HfO₈Ti₂W (Pmm2) by LDA+U → density of states within about 0.4 eV of the Fermi level 0.133 states/eV per atom
CuGaIn₄S₈ (F4̄3m), +2% biaxial strain in the (111) plane, other dimensions held by rev-vdW-DF2 → density of states within about 0.4 eV of the Fermi level 0.104 states/eV per atom